According to r2SCAN+rVV10, BiIn2GaS6 (space group P21/m) has a modulus of rigidity (G) of 25 GPa and an elastic modulus of 62 GPa.
At the r2SCAN level, tetragonal ThOTe (thorium oxytelluride) (space group P4/nmm, no. 129) shows a mass density of 8.52 g/cc, a decomposition energy (negative if stable) of -92 meV atom⁻¹ and a cohesive energy of 6.57 eV per atom. Measurements on it find a density of 9.72 g/cm³ (PbFCl type, X-ray density, X-ray diffraction).
At the r2SCAN+rVV10 level, the (100) surface of HfTa2C (space group Cmmm) shows a surface energy σ of 2.6 J/m².
At the r2SCAN+rVV10 level, the (101) surface of orthorhombic Ge4Se9 (space group Pca2_1, no. 29) shows a surface energy σ of 0.4 J/m².